crystal  space group  system  method  result
SrSnS2  Pmc21  -  AM05  formation energy -1.24 eV atom⁻¹
ZnNiC<sub>4</sub>N<sub>4</sub>  P4<sub>2</sub>/mcm  under 6 GPa pressure  hybrid DFT (HSE06)  volumetric strain -16.79 %
KIBr<sub>2</sub>  P6<sub>3</sub>/mmc  -  M08-HX  computed bandgap 5.48 eV
BaP<sub>2</sub>O<sub>4</sub>H<sub>4</sub>  Ccce  +1% axial strain in the [001] direction  r2SCAN+D3(BJ)  m<sub>h</sub>* (harmonic average over directions) 1.510 mₑ